First-principles data

Task: estimate the vdW-DF result for Ba2AuAs in Fm-3m.
Answer: E_f -1.2 eV atom⁻¹

Task: estimate the LDA result for Sr2TiAlO6 in Fm-3m.
Answer: E_f -3.3 eV atom⁻¹

Q: What does r2SCAN+rVV10 give for CZr3 in Immm?
A: The E_f is -0.5 eV atom⁻¹.

Task: estimate the r²SCAN result for Lu4Te3S3 in Pm.
Answer: E_f -1.9 eV atom⁻¹

Q: What does PBEsol give for BaO4Zn3 in Cmmm?
A: The E_f is -1.5 eV atom⁻¹.

Task: estimate the revTPSS result for As2Ga3InP2 in P3m1 (remark: doubtful: it includes the strain energy of another functional's geometry).
Answer: E_f -0.3 eV atom⁻¹

Task: estimate the PBEsol result for Ag2Al2SSe3 in C2.
Answer: E_f -0.6 eV atom⁻¹

Q: What does MACE-MPA-0 (machine-learned potential) give for Ag4Au4Ge in I4/mmm?
A: The E_f is 0.0 eV atom⁻¹.

Task: estimate the PBEsol result for Ba2C3CaN6 in C2/m.
Answer: E_f -0.9 eV atom⁻¹

Task: estimate the r2SCAN+SOC result for W4GeSi7 in P4mm.
Answer: E_f -0.2 eV atom⁻¹

Q: What does PBEsol give for ordered Ta0.5Nb0.5N in Amm2?
A: The E_f is -1.3 eV atom⁻¹.

Task: estimate the HSE06 result for Mo6NbTi in Amm2 (remark: doubtful: it includes the strain energy of another functional's geometry).
Answer: E_f -0.1 eV atom⁻¹